Simulation summary

With PET-OMAD-S (machine-learned potential), we obtain for Ge2Hf3SiN8 in Pm (remark: doubtful: the cell and its end members may not have kept one structure) an alloy formation enthalpy from the Pm parent compounds GeSi2N4 and GeHf2N4 of 27.83 meV/atom.